First-principles data

* zinc-blende BP in F-43m, interstitial As, charge +1: PBEsol (remark: from a small supercell, whose images affect the defect strongly) 2nd shortest As-P interatomic distance around As 2.42 Å, k_stretch(As–P) for the 2nd closest P atom to As 6.9 eV/Å², 3rd to 4th shortest As–P interatomic distance 2.59 Å, As–P stretching force constant for the 3rd to 4th nearest P atoms 3.9 eV/Å²